Simulation summary

[r²SCAN+U] orthorhombic KMnCl3 (space group Pnma): bulk/shear modulus ratio = 1.88, longitudinal speed of sound = 3.95 km s⁻¹, transverse sound velocity = 2.20 km s⁻¹, average elastic wave velocity vm = 2.45 km s⁻¹, Debye characteristic temperature = 251 K, minimum lattice thermal conductivity = 0.55 W m-1 K-1
[r²SCAN+rVV10] BaCdSbF (space group P4/nmm): bulk/shear modulus ratio = 1.93, longitudinal speed of sound = 3.48 km s⁻¹, transverse sound velocity = 1.93 km s⁻¹, average elastic wave velocity vm = 2.15 km s⁻¹, Debye characteristic temperature = 217 K, minimum lattice thermal conductivity = 0.47 W m-1 K-1
[r²SCAN+rVV10] Sn2SbSe (space group P4mm) (remark: metallic, and in good metals electrons carry most of the heat): bulk/shear modulus ratio = 2.74, longitudinal speed of sound = 3.23 km s⁻¹, transverse sound velocity = 1.60 km s⁻¹, average elastic wave velocity vm = 1.80 km s⁻¹, Debye characteristic temperature = 176 K, minimum lattice thermal conductivity = 0.39 W m-1 K-1
[r²SCAN+rVV10] monoclinic C11H16ClN5O2 (space group Cc): bulk/shear modulus ratio = 1.96, longitudinal speed of sound = 3.84 km s⁻¹, transverse sound velocity = 2.12 km s⁻¹, average elastic wave velocity vm = 2.36 km s⁻¹, Debye characteristic temperature = 343 K, minimum lattice thermal conductivity = 1.1 W m-1 K-1
[DFT (r2SCAN)] tetragonal MnRu2Ir5 (space group I4/mmm) (remark: metallic, and in good metals electrons carry most of the heat): bulk/shear modulus ratio = 1.57, longitudinal speed of sound = 5.68 km s⁻¹, transverse sound velocity = 3.33 km s⁻¹, average elastic wave velocity vm = 3.70 km s⁻¹, Debye characteristic temperature = 458 K, minimum lattice thermal conductivity = 1.2 W m-1 K-1
[DFT (r2SCAN)] monoclinic Co5Ir (space group C2/m) (remark: metallic, and in good metals electrons carry most of the heat): bulk/shear modulus ratio = 2.36, longitudinal speed of sound = 5.45 km s⁻¹, transverse sound velocity = 2.83 km s⁻¹, average elastic wave velocity vm = 3.17 km s⁻¹, Debye characteristic temperature = 416 K, minimum lattice thermal conductivity = 1.2 W m-1 K-1
[DFT (r2SCAN)] tetragonal Ti2InSn (space group P4/mmm) (remark: metallic, and in good metals electrons carry most of the heat): bulk/shear modulus ratio = 1.65, longitudinal speed of sound = 4.85 km s⁻¹, transverse sound velocity = 2.80 km s⁻¹, average elastic wave velocity vm = 3.11 km s⁻¹, Debye characteristic temperature = 345 K, minimum lattice thermal conductivity = 0.81 W m-1 K-1
[DFT (r2SCAN)] tetragonal Ca2Au4InSi3 (space group P-4m2) (remark: metallic, and in good metals electrons carry most of the heat): bulk/shear modulus ratio = 3.24, longitudinal speed of sound = 3.88 km s⁻¹, transverse sound velocity = 1.81 km s⁻¹, average elastic wave velocity vm = 2.04 km s⁻¹, Debye characteristic temperature = 224 K, minimum lattice thermal conductivity = 0.57 W m-1 K-1